With r2SCAN+U+rVV10, we obtain for KCuCoBr5 in #15 an electrons per atom (filled shells, Br 4p) of 5.5 and a band centre from the valence band top (filled shells, Br 4p) of -1.87 eV.
Calculations on Hf3Zr3MnTe2 in P-62m with r2SCAN meta-GGA yield an electrons per atom (filled shells, Te 5s) of 1.6, a band centre from the Fermi level (filled shells, Te 5s) of -13.42 eV, an electrons per atom (filled shells, Te 5p) of 4.2 and a band centre from the Fermi level (filled shells, Te 5p) of -5.36 eV.
Calculations on BaPd2InSi in P4/nmm with r2SCAN meta-GGA yield an electrons per atom (filled shells, Ba 5p) of 5.9, a band centre from the Fermi level (filled shells, Ba 5p) of -13.38 eV, an electrons per atom (filled shells, Pd 4d) of 9.4, a band centre from the Fermi level (filled shells, Pd 4d) of -3.36 eV, an electrons per atom (filled shells, In 5s) of 1.3 and a band centre from the Fermi level (filled shells, In 5s) of -5.40 eV.
Calculations on SrLa2BeO5 in #33 with r2SCAN meta-GGA yield an electrons per atom (filled shells, La 5d) of 1.2, a band centre from the valence band top (filled shells, La 5d) of -2.13 eV, an electrons per atom (filled shells, La 4f) of 0.2, a band centre from the valence band top (filled shells, La 4f) of -1.28 eV, an electrons per atom (filled shells, O 2p) of 4.9 and a band centre from the valence band top (filled shells, O 2p) of -1.59 eV.
With r2SCAN meta-GGA, we obtain for ZrCoPtIn in #216 an electrons per atom (filled shells, Zr 4d) of 3.1, a band centre from the Fermi level (filled shells, Zr 4d) of -2.88 eV, an electrons per atom (filled shells, Co 3d) of 7.8, a band centre from the Fermi level (filled shells, Co 3d) of -2.47 eV, an electrons per atom (filled shells, Pt 5d) of 8.9 and a band centre from the Fermi level (filled shells, Pt 5d) of -4.07 eV.
With r2SCAN+rVV10, we obtain for WNCl3 in #2 an electrons per atom (filled shells, W 5d) of 3.6, a band centre from the valence band top (filled shells, W 5d) of -3.55 eV, an electrons per atom (filled shells, N 2p) of 3.8, a band centre from the valence band top (filled shells, N 2p) of -2.86 eV, an electrons per atom (filled shells, Cl 3p) of 5.3 and a band centre from the valence band top (filled shells, Cl 3p) of -1.93 eV.
With r2SCAN meta-GGA, we obtain for Eu8In3 in #2 an electrons per atom (filled shells, Eu 5d) of 1.4, a band centre from the Fermi level (filled shells, Eu 5d) of -1.26 eV, an electrons per atom (filled shells, Eu 4f) of 6.9, a band centre from the Fermi level (filled shells, Eu 4f) of -0.45 eV, an electrons per atom (filled shells, In 5s) of 1.1 and a band centre from the Fermi level (filled shells, In 5s) of -5.13 eV.
Calculations on IrPd5Zn6 in #65 with r2SCAN meta-GGA yield an electrons per atom (filled shells, Ir 5d) of 8.6, a band centre from the Fermi level (filled shells, Ir 5d) of -2.65 eV, an electrons per atom (filled shells, Pd 4d) of 9.6, a band centre from the Fermi level (filled shells, Pd 4d) of -3.42 eV, an electrons per atom (filled shells, Zn 3d) of 10 and a band centre from the Fermi level (filled shells, Zn 3d) of -7.49 eV.
With r2SCAN meta-GGA, we obtain for PtSe2 in #63 an electrons per atom (filled shells, Pt 5d) of 8.6, a band centre from the Fermi level (filled shells, Pt 5d) of -3.87 eV, an electrons per atom (filled shells, Se 4p) of 4.2 and a band centre from the Fermi level (filled shells, Se 4p) of -4.07 eV.
Calculations on Ba2CuTaO6 in Fm-3m with r2SCAN meta-GGA yield an electrons per atom (filled shells, Ba 5p) of 5.9, a band centre from the valence band top (filled shells, Ba 5p) of -10.00 eV, an electrons per atom (filled shells, Cu 3d) of 8.9, a band centre from the valence band top (filled shells, Cu 3d) of -3.44 eV, an electrons per atom (filled shells, Ta 5d) of 2.5 and a band centre from the valence band top (filled shells, Ta 5d) of -3.33 eV.
Calculations on Ba8Sb5I in I-4 with r2SCAN+rVV10 yield an electrons per atom (filled shells, Ba 5p) of 6.0, a band centre from the valence band top (filled shells, Ba 5p) of -13.51 eV, an electrons per atom (filled shells, Sb 5s) of 1.8, a band centre from the valence band top (filled shells, Sb 5s) of -7.70 eV, an electrons per atom (filled shells, Sb 5p) of 5.0 and a band centre from the valence band top (filled shells, Sb 5p) of -0.90 eV.
With r2SCAN meta-GGA, we obtain for L21 Ru2MnGa an electrons per atom (filled shells, Ga 4p) of 2.3 and a band centre from the Fermi level (filled shells, Ga 4p) of -3.66 eV.